First-principles data

GaAlO2 (Ima2) / r²SCAN / E_f -2.21 eV atom⁻¹
Bi7HgGe8Te20 (P3m1), spin-unpolarized / r2SCAN+D4 / E_f -0.13 eV atom⁻¹
LiCrTiO4 (P4322) / r²SCAN / E_f -2.83 eV atom⁻¹
CaMoO4 (C2/m) / HSE / E_f -2.52 eV atom⁻¹; vs lab value: CaMoO4 (powellite, tetragonal, I41/a): formation enthalpy -1546 kJ/mol (298 K)